With LAK with a full core hole on r2SCAN geometries, we obtain for an O atom (neighbours Ga at 1.83 Å (which has 4 O), In at 2.14 Å (6 O), In at 2.14 Å (5 O)) in amorphous InGaZnO₄ with a low mass density of 4.75 g cm⁻³ (quenched sample no. 2, free of defects, convolved with a 1 eV broadening function, energies calibrated on the observed peak of ZnO) (remark: not checked against measurements; a learned potential made the glass) an absolute height of the 1st of 3 peaks in the oxygen K-edge absorption spectrum of 1.02 Mb, an O K-edge absorption cross section at the 2nd of 3 peaks of 0.73 Mb and an O K-edge XANES intensity at the top of peak 3 of 3 (as a cross section) of 0.56 Mb.
With r2SCAN with a full core hole, we obtain for an O atom (neighbours Zn at 2.02 Å (which has 4 O), In at 2.04 Å (5 O), Zn at 2.11 Å (5 O), In at 2.12 Å (6 O)) in amorphous In-Ga-Zn-O (In:Ga:Zn = 4:2:3) (quenched sample no. 1, free of defects, convolved with a 1 eV broadening function, energies calibrated on the observed peak of ZnO) (remark: not checked against measurements; a learned potential made the glass) an absolute height of the 1st of 5 peaks in the oxygen K-edge absorption spectrum of 0.74 Mb, an O K-edge absorption cross section at the 2nd of 5 peaks of 0.63 Mb, an O K-edge XANES intensity at the top of peak 3 of 5 (as a cross section) of 0.93 Mb, an O K-edge XAS peak cross-section (peak 4 of 5) of 0.86 Mb and an O K-edge XAS peak cross-section (peak 5 of 5) of 0.35 Mb.
Calculations on an O atom (neighbours Ga at 1.84 Å (which has 4 O), Ga at 1.87 Å (4 O), Zn at 2.01 Å (5 O)) in amorphous In-Ga-Zn-O (In:Ga:Zn = 1:3:6) (quenched sample no. 1, free of defects, convolved with a 1 eV broadening function, energies calibrated on the observed peak of ZnO) with r2SCAN with half a core hole (remark: not checked against measurements; a learned potential made the glass) yield an absolute height of the 1st of 3 peaks in the oxygen K-edge absorption spectrum of 0.87 Mb, an O K-edge absorption cross section at the 2nd of 3 peaks of 1.21 Mb and an O K-edge XANES intensity at the top of peak 3 of 3 (as a cross section) of 0.59 Mb.
Calculations on an O atom (neighbours Ga at 1.89 Å (which has 4 O), Ga at 1.91 Å (4 O), In at 2.40 Å (5 O)) in indium gallium oxide (amorphous, 1 In per 1 Ga) (no defects, quench no. 1, restructured to lower energy, spectral broadening 1 eV, energy calibration based on the experimental peak position of ZnO) with LAK with a full core hole on r2SCAN geometries (remark: not checked against measurements; a learned potential made the glass) yield an absolute height of the 1st of 3 peaks in the oxygen K-edge absorption spectrum of 1.01 Mb, an O K-edge absorption cross section at the 2nd of 3 peaks of 0.75 Mb and an O K-edge XANES intensity at the top of peak 3 of 3 (as a cross section) of 0.81 Mb.
Calculations on an O atom (neighbours In at 2.07 Å (which has 6 O), In at 2.09 Å (6 O), In at 2.12 Å (5 O)) in amorphous In-Ga-Zn oxide (In:Ga:Zn = 1:2:1) (defect-free, quenched sample 1, 1 eV broadening, energy scale calibrated to ZnO's measured peak) with r2SCAN with half a core hole (remark: not checked against measurements; a learned potential made the glass) yield an absolute height of the 1st of 3 peaks in the oxygen K-edge absorption spectrum of 1.10 Mb, an O K-edge absorption cross section at the 2nd of 3 peaks of 1.02 Mb and an O K-edge XANES intensity at the top of peak 3 of 3 (as a cross section) of 0.48 Mb.
Calculations on an O atom (neighbours Zn at 1.94 Å (which has 4 O), Zn at 1.96 Å (3 O), Zn at 2.16 Å (5 O), In at 2.27 Å (6 O); 2.52 Å from the defect) at an O vacancy (charge +2; the missing O was bonded to 1 In and 3 Zn; nearest metals Zn at 2.1 Å, In at 2.2 Å, Zn at 2.3 Å, Zn at 2.4 Å and In at 3.4 Å) in amorphous In-Zn oxide (In:Zn = 1:3) (1 eV broadening, energy scale calibrated to ZnO's measured peak) with r2SCAN with half a core hole (remark: not checked against measurements; a learned potential made the glass; includes a lasting rearrangement of the glass) yield an absolute height of the 1st of 5 peaks in the oxygen K-edge absorption spectrum of 1.19 Mb, an O K-edge absorption cross section at the 2nd of 5 peaks of 0.97 Mb, an O K-edge XANES intensity at the top of peak 3 of 5 (as a cross section) of 0.94 Mb, an O K-edge XAS peak cross-section (peak 4 of 5) of 0.46 Mb and an O K-edge XAS peak cross-section (peak 5 of 5) of 0.50 Mb.
Calculations on an O atom (of a hydroxyl; neighbours In at 2.21 Å (which has 6 O), In at 2.21 Å (5 O), In at 2.21 Å (6 O); H at 0.999 Å; 1.0 Å from the defect) at interstitial H (charge +1; as a hydroxyl; nearest metals Ga at 2.4 Å, In at 2.6 Å, In at 2.6 Å, Zn at 2.7 Å and In at 2.8 Å) in amorphous In-Ga-Zn-O (In:Ga:Zn = 3:1:2) (broadening of 1 eV, energy axis shifted so the ZnO peak matches experiment) with LAK with a full core hole on r2SCAN geometries (remark: not checked against measurements; a learned potential made the glass) yield an absolute height of the 1st of 2 peaks in the oxygen K-edge absorption spectrum of 0.69 Mb and an O K-edge absorption cross section at the 2nd of 2 peaks of 1.63 Mb.
With r2SCAN with half a core hole, we obtain for the mean spectrum of 8 random O atoms in amorphous In-Ga-Zn-O (In:Ga:Zn = 1:3:2) (quenched sample no. 4, free of defects, convolved with a 1 eV broadening function, energies calibrated on the observed peak of ZnO) (remark: not checked against measurements; a learned potential made the glass) an O K-edge XAS cross section at the maximum of the sole peak of 1.16 Mb.
Calculations on an O atom (neighbours In at 2.09 Å (which has 6 O), In at 2.11 Å (6 O), In at 2.24 Å (6 O), In at 2.25 Å (6 O)) in amorphous In-Ga-Zn-O (In:Ga:Zn = 5:1:3) (quenched sample no. 1, free of defects, convolved with a 1 eV broadening function, energies calibrated on the observed peak of ZnO) with r2SCAN with a full core hole (remark: not checked against measurements; a learned potential made the glass) yield an absolute height of the 1st of 3 peaks in the oxygen K-edge absorption spectrum of 1.08 Mb, an O K-edge absorption cross section at the 2nd of 3 peaks of 0.71 Mb and an O K-edge XANES intensity at the top of peak 3 of 3 (as a cross section) of 0.72 Mb.
With LAK with a full core hole on r2SCAN geometries, we obtain for an O atom (neighbours Zn at 1.95 Å (which has 4 O), In at 2.04 Å (5 O), In at 2.09 Å (6 O)) in amorphous In-Ga-Zn-O (In:Ga:Zn = 5:1:6) (quenched sample no. 4, free of defects, convolved with a 1 eV broadening function, energies calibrated on the observed peak of ZnO) (remark: not checked against measurements; a learned potential made the glass) an absolute height of the 1st of 4 peaks in the oxygen K-edge absorption spectrum of 0.69 Mb, an O K-edge absorption cross section at the 2nd of 4 peaks of 0.73 Mb, an O K-edge XANES intensity at the top of peak 3 of 4 (as a cross section) of 0.88 Mb and an O K-edge XAS peak cross-section (peak 4 of 4) of 0.30 Mb.